According to r2SCAN+rVV10, the (001) surface of La2Te (I4/mmm, no. 139) (top layer La, then Te) has an isotropic part of the surface stress tensor (positive for tension) of -1.0 N/m.

According to HSE06, the (100) surface of Sr2YGaS5 (Cmc2_1, no. 36) (top layer Sr2YGaS5, then Sr2YGaS5, from the bulk band edges) has an IP of 5.8 eV.

At the HSE06 level, the (010) surface of Sr6Te3SeS2 (C2/m, no. 12) (top layer Sr2TeS, then Sr2TeSe, from the bulk band edges) shows a conduction band minimum below the vacuum level of 2.2 eV.

According to r2SCAN with HSE06 band edges, an oxygen vacancy in Ca2Ge7O16 (P-4b2, no. 117) (Wyckoff position 8i (0.0, 0.38, 0.25), at the chemical potential limit that most favours the defect) (remark: further charges may be stable) has a formation energy at the VBM for charge state +2 of -4.36 eV, a formation energy at the VBM for charge state +1 of -1.23 eV and a formation energy at the VBM for charge state 0 of 1.22 eV.

At the r2SCAN level, the (0001) surface of LaNiO3 (R-3c, no. 167) (top layer half a layer of Ni, then LaO3) shows a specific surface energy of 1.5 J/m2.

At the r2SCAN with HSE06 band edges level, niobium replacing tungsten in WSb2O6 (P-1, no. 2) (lattice site 2i, frac. coords [0.27, 0.77, -0.0]) (remark: further charges may be stable) shows a transition level ε(-1/0) measured from the VBM of 0.56 eV and a transition level ε(-1/0) measured down from the CBM of 1.88 eV.

According to r2SCAN, the (10-10) surface of CaCdSn (P-62m, no. 189) (top layer half a layer of Cd, then Sn) has a WF of 4.0 eV.

According to r2SCAN, the boron-boron pair (B_{Si}–B_{Si}) in low quartz (SiO2) has a transition level ε(-2/-1) measured from the VBM of 3.10 eV.

At the r2SCAN+rVV10 level, the (101) surface of LaSeCl (Pnma, no. 62) (top layer Cl, then La) shows a shift of the outer Cl atoms toward the vacuum, relative to the slab midplane of 0.11 Å.

At the r2SCAN+rVV10 with HSE06 band edges level, iron replacing lithium in Li2Ba2SbAs (P-6m2, no. 187) (1d position, fractional coordinates 1/3, 2/3, 0.5) shows a luminescence band width at 300 K for capture of an electron by the defect with charge +1 of 0.29 eV.

At the HSE06 level, the (100) surface of Tm2ZnS4 (Pnma) (ending in Tm over 2 S, from the bulk band edges) (remark: 4f levels left out) shows an IP of 7.2 eV.

According to HSE06, the nitrogen-sulfur pair (N_{i}–S_{O}) in monoclinic HfO2 (remark: S_O–N_i(+1) can rearrange into a lower defect; S_O–N_i(0) can rearrange into a lower defect; S_O–N_i can rearrange into a lower defect; a level of S_O–N_i may be missing) has a metastable transition level ε(0/+1) measured from the VBM of 3.32 eV and a metastable transition level ε(0/+1) measured down from the CBM of 2.37 eV.

At the r2SCAN with HSE06 band edges level, La vacancy in La2AgP2O (C2/m) (site 4i at 0.17 0 0.73, in the growth that favours it most) (remark: further charges may be stable) shows a formation energy at the VBM for charge state -3 of 3.32 eV.

At the r2SCAN+U level, a neutral Sr vacancy in SrV13O18 (P1) (Sr-rich) shows a ΔEf of 4.9 eV.

At the PBE0 level, the vacancy-magnesium pair (V_{Al}–Mg_{Al}) in theta-Al2O3 (remark: Mg_Al–v_Al(-3) may not be converged; Mg_Al–v_Al(-4) may not be converged; Mg_Al–v_Al can rearrange into a lower defect) shows a transition level ε(-4/-3) measured from the VBM of 3.17 eV.

At the r2SCAN with HSE06 band edges level, an oxygen vacancy in Sc2(SeO3)3 (P6_3/m, no. 176) (Wyckoff position 12i (0.17, 0.75, 0.58), at the chemical potential limit that most favours the defect) (remark: further charges may be stable) shows a formation energy at the VBM for charge state +2 of -2.37 eV, a formation energy at the VBM for charge state +1 of -0.76 eV and a formation energy at the VBM for charge state 0 of 1.58 eV.

At the r2SCAN+rVV10 level, the (010) surface of Au3F8 (P2_1/c, no. 14) (top layer F, then Au, from the bulk band edges) shows an IP of 8.4 eV.

At the r2SCAN level, the (100) surface of Ba4PtTi2O10 (Cmce, no. 64) (top layer half a layer of O, then 2 O and Ba4PtTi2O4) shows a shift of the outer O atoms toward the vacuum, relative to the slab midplane of -0.35 Å.

At the r2SCAN level, C on S's site next to F on S's site in 2H-MoS2 (P63/mmc) shows a binding energy for C_{S}^× + F_{S}^× ⇌ (C_{S}-F_{S})^× (positive means attraction) of 0.82 eV and a binding energy for C_{S}′ + F_{S}^× ⇌ (C_{S}-F_{S})′ (positive means attraction) of 0.96 eV.

At the HSE06 level, iron replacing gallium in AgGaGeS4 (I-4, no. 82) shows a transition level ε(-1/0) measured from the VBM of 1.40 eV and a transition level ε(-1/0) measured down from the CBM of 1.68 eV.

According to r2SCAN, a neutral oxygen vacancy in BaTi2O5 (Pnma, no. 62) (O-rich growth conditions, 4c site at fractional coordinates (0.1, 0.25, 0.92)) has a ΔEf of 5.6 eV.

At the r2SCAN level, the (001) surface of LaAgOS (P4/nmm, no. 129) (top layer half a layer of Ag, then S) shows a specific surface energy of 0.8 J/m2.

At the r2SCAN level, the (001) surface of Sc3Co2Si4 (C2/m, no. 12) (top layer Si, then Sc and, on the other side, top layer Sc, then Co) shows a mean surface energy γ of 1.51 J/m2 and a directionally averaged mean tensile surface stress f of 1.8 N/m.

At the HSE06 level, the silicon-fluorine pair (Si_{Ga}–F_{O}) in InGaZnO4 (P2/m, no. 10) (ordered alloy) shows a binding energy for F_{O}^• + Si_{Ga}^• ⇌ (F_{O}-Si_{Ga})^•• (positive means attraction) of -0.31 eV.